With PBE0-D3(BJ), we obtain for the gas-phase reaction SiH2(NMe2)2 → SiH3(NMe2) + MeN=CH2 (remark: not checked against measurements) a one-step activation enthalpy at 298 K of 282.3 kJ/mol and a one-step entropy change on activation at 298 K and 1 bar of -10 J/(mol K).
Calculations on Ge2H6 adsorbed on Si(100)-(2×1) with two H per dimer, one on each dimer atom (1.18 nm² cell, gas at 10 Pa) with transition-state theory on ωB97M-V//r²SCAN+rVV10 (remark: not checked against measurements) yield a log₁₀ of the equilibrium fractional surface coverage of the undissociated molecule at 250 °C, reactions excluded of -7.8.